## amorphous InGaZnO_x (In/Ga/Zn molar ratio 2/3/1), Ga atom (bonded to 5 O; 3.91 Å from the defect) at interstitial H (charge -1; as H on metal; nearest metals Zn at 1.6 Å, Ga at 1.7 Å, Ga at 3.2 Å, Ga at 3.5 Å and Zn at 3.6 Å)
r2SCAN results
remark: such values missed their lab check; a learned potential made the glass; usually not the lowest form at this charge; the sign means little, as η is near 1
⁷¹Ga NMR quadrupolar coupling parameter C_Q: -17.2 MHz
η (EFG): 0.93